Simulation summary

r2SCAN gives monoclinic Zn₃HgTeS₃ (Cm) a me* of 0.13 m₀. MGGAC gives monoclinic Ag₂B₂Te₂SSe (C2) a me* of 0.32 m₀. r2SCAN+rVV10 predicts that monoclinic Ta₂AlLaO₈ (P2/m) (remark: doubtful) has a me* of 1.02 m₀. TPSS predicts that SrCaNH (R3m) has a me* of 0.68 m₀.